Computed values

compound, symmetry, system, functional, remark, result
Hf2PdN (hafnium palladium nitride), "Cmcm, #63", -, HSE06 hybrid DFT, -, volume per atom 15.0 Å^3/atom
MnIn2SnO6 (manganese indium tin oxide), "R3, #146", under biaxial strain of -1.5% in the (10-10) plane, PET-OMat-S (machine-learned potential), -, volume per atom 12.7 Å^3/atom
Ga2Si2S5O, "Cm, #8", -, SevenNet-l3i5 (machine-learned potential), without LO-TO splitting, maximum zone-center phonon frequency (no LO-TO splitting) 675 cm-1
Hf3SnC4 (hafnium tin carbide), "Pm, #6", -, DFT (PBEsol), -, volume per atom 13.5 Å^3/atom
NdAlSi2 (neodymium aluminum silicide), "P-3m1, #164", under biaxial strain of +0.8% in the (0001) plane, MACE-MPA-0 (machine-learned potential), -, E_strain 1.141 meV/atom; average of the two in-plane principal stresses (tension taken as positive) 1.098 GPa
YRhH6, R-3m, -, SevenNet-0 (machine-learned potential), -, Hill shear modulus 18.55 GPa; Young's modulus (Voigt–Reuss–Hill average) 51.26 GPa; c11 95.46 GPa; c12 58.98 GPa; c13 52.98 GPa; c33 135.9 GPa
C18H10Cl2, "P-1, #2", under an applied pressure of 3 GPa, rVV10, doubtful, effective mass of electrons 4.62 m_e
intermetallic Hf6RhSn2, "P-62m, #189", -, SevenNet-0 (machine-learned potential), without LO-TO splitting, maximum zone-center phonon frequency (no LO-TO splitting) 143 cm-1
intermetallic Fe5PtNi6, "Immm, #71", -, r2SCAN meta-GGA, -, density of electronic states g(E) within roughly 0.4 eV on either side of the Fermi level 0.557 states/eV per atom; spin polarization near the Fermi level -50.64 %; maximum atom-resolved spin moment 3.015 μ_B
CsScMnI6, P312, -3% biaxial strain in the (0001) plane, PBEsol+DMFT, -, maximum PM-phase persistent d-shell moment 4.833 μ_B; largest instantaneous d-shell moment m_inst 4.850 μ_B
C4N5S3, "P-1, #2", -2% [010] uniaxial strain, DFT-LDA, -, computed band gap Eg 0.00 eV
HfTa3Cr4, P4/mmm, -, SG4, -, volume per atom 14.8 Å^3/atom